{"formula": "Co(acac)2 adsorbed on Al/Co-terminated CoAl(110) precovered with 4.4 C2H5 per nm²", "case": "1.6 nm² cell, acac: acetylacetonate", "xc": "RPBE//rev-vdW-DF2", "remark": "the same calculation in rev-vdW-DF2 missed its lab check on clean surfaces; the program warned about an electronic state; it binds differently on the clean surface", "adsorption energy penalty vs. the clean surface (positive = weaker binding) [eV]": 0.36}
{"formula": "(110) surface of tungsten, initially bare, with 21.2 hydrogen atoms added per square nanometer", "case": "recoil ejection of W from the surface, kick along the outward normal to the W atom, which has 10 W-W and 4 W-H bonds to the surface and lies 1.21 Å below the highest atom, 0.85 nm² cell at 0 K, one trajectory after a recoil of 10.82 eV, the departing fragment being the kicked atoms with any ligands that hung on them, less any that have broken away", "xc": "r2SCAN molecular dynamics", "kinetic energy of the leaving fragment in the normal direction, t = 216.29 fs [eV]": 0.19, "kinetic energy of the leaving fragment in the normal direction, t = 308.64 fs [eV]": 0.39, "kinetic energy of the leaving fragment in the normal direction, t = 387.36 fs [eV]": 0.37, "kinetic energy of the leaving fragment in the normal direction, t = 468.47 fs [eV]": 0.31}
{"formula": "W(110)/w-Al0.67Sc0.33N(0001)/W(110) capacitor in short circuit", "case": "8 cation planes thick, ordered alloy with zigzag chains of the rarer cation, bcc W strained to fit the film, abrupt single-domain model, with 1 N added for each outermost cation at its top interface, polarized away from the top interface", "xc": "LDA on r2SCAN+rVV10 geometries", "remark": "not checked against measurements; an electrode reconstructed; includes any change in the interface's reconstruction", "uncorrected N incorporation energy at the stoichiometric interface, referenced to N2 at 0 K [eV per N added]": -0.81}
{"formula": "gas-phase conversion of GeH4 to GeH3SiHCl2 via silylation by SiH2Cl2 with release of H2", "xc": "ωB97M-V//ωB97X-D3(BJ)", "remark": "not checked against measurements", "ΔH‡(298 K) relative to separated reactants on the singlet surface [kJ/mol]": 265.7}
{"formula": "Ti(C2H5)F3 + Zn(C2H5)2 → Ti(C2H5)2F2 + Zn(C2H5)F (gas-phase ligand exchange)", "xc": "ωB97X-D3(BJ)", "length of the new titanium–carbon bond in the first reaction product [Å]": 2.05, "MBO of the newly formed Ti–C bond in product 1": 1.07, "first product's Hirshfeld charge on titanium [e]": 0.63, "Zn-F bond length in the second product (bond formed by the reaction) [Å]": 1.76, "Mayer bond index for the Zn-F bond formed in the second product": 0.79, "Hirshfeld partial charge q(Zn) in the second product [e]": 0.56}
{"formula": "interstitial O in amorphous In-Ga-Zn oxide (In:Ga:Zn = 3:2:1)", "case": "at a site where it rests at charge 0 as a peroxide ion, with O bonded to In at 2.28 Å, In at 2.43 Å, In at 2.49 Å, and O bonded to In at 2.14 Å, In at 2.20 Å, In at 2.43 Å", "xc": "DD-PBE0", "remark": "a learned potential made the glass; not checked against measurements, and a related check on crystals missed; a single hole may be bound too weakly; one site in one model; a lower form of another sort isn't counted", "(0/-1) charge transition level below the CBM [eV]": 1.44, "(-1/-2) charge transition level below the CBM [eV]": 2.00, "(0/-1) charge transition level above the VBM [eV]": 1.80, "(-1/-2) charge transition level above the VBM [eV]": 1.24}
{"formula": "clean NiSi(010) (Pnma setting, b the shortest axis)", "case": "N atom (in C8H24N4Ta; bonded to 2 C and Ta, and to Si of the surface) of reacted Ta(NMe2)5 (split into C8H24N4Ta (on Ni and Si) and C2H6N (on Ni and Si)), adsorption density 0.44 nm⁻²", "xc": "r2SCAN on r2SCAN+rVV10 geometries", "remark": "the thin slab distorts; the surface is metastable, as it has a lower form; other products may be lower", "N Bader charge (ground state) [e]": -1.47, "Bader charge on N in the core-hole state, including the charge of the hole [e]": -1.31, "gain in QTAIM electron population of the adsorbate due to the core hole (exaggerates the charge transfer)": 0.60}
{"formula": "an O vacancy with added 2 H near the interface of Al-doped HfO2/SiO2 on Si(001)", "case": "0.5 Å into the amorphous SiO2 from interface 2, the first interface of SiO2 with HfO2", "xc": "HSE06", "remark": "one site in one model; includes a wider rearrangement of the stack; the passivant doesn't stay bonded at the defect; not checked against measurements", "E_bind(2 H) referenced to free atoms, positive for binding, q = +2 for both initial and final states [eV]": 4.67}
{"formula": "the reaction SiH2I2* → SiH2I* + I* on Si-terminated tetragonal WSi2(112) precovered with 9.6 CO per nm²", "case": "1.24 nm² cell", "xc": "harmonic transition-state theory on r2SCAN+rVV10//rev-vdW-DF2", "remark": "the same calculation in rev-vdW-DF2 missed its lab check on clean surfaces' barriers; the layer has a lower arrangement that the search missed; the barrier may be too high, as the path starts above the reactants' lowest state; the surface itself rearranges; counts from the reactant's rearranged layer; the top may be too high, as its layer is in a higher form than the reactant's; the search may have missed a lower arrangement of the layer; may include a further rebuilding of the surface; the layer is metastable; only an estimate, as no saddle converged", "log10 γ (reaction probability per gas-phase collision with the surface, no blocking by the layer, 300 °C)": -14.2}
{"formula": "pristine TiN (100) facet", "case": "Cl atom (bonded to W, and to Ti of the surface; Cl-W 2.41 Å, Cl-surface Ti 2.43 Å; one of 2 alike) of intact adsorbed WOCl4, adsorption density 0.86 nm⁻²", "xc": "PBEsol ΔSCF on r2SCAN+rVV10 geometries", "remark": "its lab check passed, but had no case like this", "binding energy of the Cl 2p3/2 photoemission line (zero at the Fermi level, calibrated using one measured line) [eV]": 199.34}
{"formula": "α-cristobalite SiO2(101) with 4.9 NH2 per nm²", "case": "etch step (*O)3SiF + H2O(g) → (*O)2SiF(OH) + *OH (H2O breaking the Si-O back bond), A_cell = 1.63 nm²", "xc": "rev-vdW-DF2//r2SCAN+rVV10", "remark": "r2SCAN+rVV10 missed its lab check on barriers; the surface is metastable, as it has a lower form", "reaction barrier measured from the adsorbed initial state [eV]": 1.26, "barrier height relative to the separated reactants [eV]": 0.79, "activation energy of the reverse reaction [eV]": 1.00}
{"formula": "3C-silicon carbide", "case": "W_Si defect, total magnetic moment 1 μB for q = +1 and 2 μB for q = 0", "xc": "HISS", "mass-weighted atomic displacement between the relaxed +1 and 0 charge states [amu^½ Å]": 0.60, "maximum ionic displacement between the +1 and 0 charge states [Å]": 0.05}
{"formula": "GaP (gallium phosphide)", "case": "Hg_Ga defect, charge state -1", "xc": "r²SCAN", "mean Bader charge on 4 P atoms at 2.5 Å from the defect centre [e]": -0.70, "mean Bader charge on 12 Ga atoms at 3.9 Å from the defect centre [e]": 0.80}
{"formula": "the gas-phase ligand exchange Ru(Me-amd)2(CO)2 + BCl3 → Ru(Me-amd)Cl(CO)2 + BCl2N(C(CH3)(NCH3))(CH3)", "case": "Me-amd: N,N'-dimethylacetamidinate", "xc": "PBE0-D3(BJ)//ωB97X-D3(BJ) (ωB97X-V for some structures)", "remark": "not checked against measurements", "ΔH_rxn at 298 K [kJ/mol]": -34.8}
{"formula": "HfZrO4", "sg": "Pc", "case": "Cr on Hf's site, polar orthorhombic phase, Hf and Zr in alternate (001) planes, charge +1, spin 1/2, about C1 symmetry, nucleus: Zr with 7 O at 2.03 to 2.30 Å, 3.33 Å from the atom with the most spin", "xc": "HSE06", "remark": "not checked against measurements; may be spin-contaminated", "⁹¹Zr quadrupole coupling constant CQ [MHz]": -31.6, "quadrupole asymmetry parameter": 0.73}
{"formula": "a shorted capacitor of tetragonal (P4mm) PbTiO3 (001) on SrO-ended SrRuO3(001) and under Ir(001)", "case": "17 cation planes thick, ending in TiO2, cubic perovskite SrRuO3 and fcc Ir strained to fit the film, abrupt single-domain model, polarized away from the top interface, at the interface that the polarization points away from", "xc": "r2SCAN+rVV10", "remark": "not checked against measurements", "height of the first electrode layer above the film's outermost cations [Å]": 2.28, "vertical buckling in the electrode's terminating layer at the interface [Å]": 0.00, "net Bader charge on the half of the electrode adjacent to the interface [e/nm²]": 1.83, "average Bader charge of the film's outermost O atoms [e]": -1.11, "greatest out-of-plane protrusion of the film's O atoms past its interfacial cation layer [Å]": 0.24}